Computed values

alpha-hafnium, at p = 4.5 GPa | LDA | density of states within about 0.2 eV of the Fermi level 0.795 states/eV per atom | mean Fermi velocity 3.402 10⁵ m/s
W2CoNi in Pmmm | r2SCAN | energy of formation 0.14 eV per atom